Simulation summary

Cd3MgZn2O6 (P31m, #157)
functional: r2SCAN+D3(BJ)-ATM
computed smallest direct gap: 0.769 eV

Pb4HgS4Se (Cm, #8)
functional: HSE06@PBE
computed smallest direct gap: 1.365 eV